Calculated properties

r2SCAN+rVV10 gives the reaction Si-C + CH3OH → Si-OCH3 + H-C of one molecule with one Si-C bond in amorphous SiBCN containing 8 atomic percent hydrogen (modeled as Si28B24N54C8H10) (at one 1.77 Å bond picked for a low product, with the attacked Si bonded to 2 N and 1 C, and the leaving C to 1 B and 2 Si at angles of 110° and 117° to the bond) (remark: this method missed its lab check on reaction energies; the glass is a bond-switching model; other bonds change too; this glass's gap and easiest reactions may be those of defects; the molecule splits at another bond first; the attacked bond doesn't fully break) a free energy of reaction (each gas at 1 bar, 25 °C) of -2.43 eV, a free energy of reaction (each gas at 1 bar, 400 °C) of -1.69 eV and a free energy of reaction (each gas at 1 bar, 900 °C) of -0.75 eV.